| formula | system | functional | remark | Hf 4f7/2 binding energy (referenced to the vacuum level of the adsorbate-free surface, calibrated to one measured line) [eV] |
|---|---|---|---|---|
| clean monoclinic HfO2(-111) slab | surface Hf atom (bonded to 6 O, and to N of the adsorbate; 0.8 Å below the adsorbate-free surface's top heavy atom) beside the adsorbed product of the step SiH(NMe2)3 → SiH(NMe2)2* + NMe2*, adsorbate coverage of 0.76 per nm² | r2SCAN ΔSCF on r2SCAN+rVV10 geometries | its lab check passed, but had no case like this; its calibration, in a metal, may not carry over; the product may have lower forms; less sure for a transition metal in a compound | 21.34 |